O interstitial near the amorphous HfO2/amorphous InGaZn4O7 interface, distance to interface 2 = 1.0 Å, in a-InGaZn4O7, CN(O) = 2 at q = +2, CN(Hf) = 2 and CN(Zn) = 1 at q = -2 by HISS (remark: one site in one model; shallow levels aren't counted; includes a wider rearrangement of the stack; the defect moves or rebonds away from this site; its depth differs with its charge) => q(EF = E_VBM), a-InGaZn4O7 2 e, q at EF = E_CBM of amorphous InGaZn4O7 -2 e